LAK on r2SCAN geometries run on amorphous InGaZnO4 of low density (5.53 g/cm³), Ga atom (neighbours O at 1.87, 1.87 and 1.88 Å; H at 1.57 Å; nearest metal Zn at 2.94 Å; 1.57 Å from the defect) at an O vacancy holding one H (charge -1; as H on metal; the missing O was bonded to 2 In and 1 Ga; nearest metals In at 1.9 Å, Ga at 1.9 Å, In at 2.1 Å, Zn at 3.9 Å and Zn at 3.9 Å) (remark: such values missed their lab check; a learned potential made the glass; metals trap two of the electrons, and in HSE06 such forms are almost never as stable as charge +1; the sign means little, as η is near 1) finished: quadrupole coupling C_Q of ⁷¹Ga = -17.7 MHz, field-gradient asymmetry η = 0.98
LAK on r2SCAN geometries run on amorphous Ga2O3, Ga atom (bonded to 4 O; 1.57 Å from the defect) at an O vacancy holding one H (charge -1; as H on metal; the missing O was bonded to 3 Ga; nearest metals Ga at 1.3 Å, Ga at 1.6 Å, Ga at 2.6 Å, Ga at 3.5 Å and Ga at 3.5 Å) (remark: such values missed their lab check; a learned potential made the glass; metals trap two of the electrons, and in HSE06 such forms are almost never as stable as charge +1) finished: quadrupole coupling C_Q of ⁷¹Ga = 23.0 MHz